First-principles data

O vacancy near the interface in HfO2/SiO2/Si(110), 1.9 Å into the amorphous SiO2 from interface 1, the upper (110) face of Si against SiO2, at a site bonded to 2 Si | r2SCAN (remark: one site in one model; a nearby site is lower; a lower state of another sort isn't counted; the defect moves or rebonds away from this site; not converged with the cell's size; the same calculation in HSE06 missed its lab check) | effective U for charge state +1 -1.11 eV
Al vacancy near the interface of pseudomorphic Al0.25Ga0.75N on GaN(0001), 1.6 Å into the Al0.25Ga0.75N from interface 1, the Ga face, (0001), of GaN against Al0.25Ga0.75N, at a site bonded to 4 N | HSE06 (remark: one site in one model; the defect moves or rebonds away from this site; a broken-symmetry spin state; this method missed its lab check) | effective U for charge state +2 0.02 eV | effective U for charge state +1 -0.25 eV
interstitial O near the interface of SiO2 on 4H-SiC(11-20), 7.4 Å into the 4H-SiC from interface 2, bonded to 1 C + 1 Si at charge 0, bonded to 4 Si at charge -2 | r2SCAN (remark: one site in one model; the same calculation in HSE06 missed its lab check) | effective U for charge state -1 -1.76 eV
interstitial H in the near-interface region of the HfO2/In-terminated InAs(001) system, 1.3 Å into the InAs from interface 1, the upper cation-terminated (001) face of InAs against HfO2, bonded to 1 O at charge +1, bonded to 1 O at charge -1 | HSE06 (remark: one site in one model; the H stays a proton, with its electrons on the stack's own atoms; its depth differs with its charge; this method missed its lab check) | effective U for charge state 0 -3.12 eV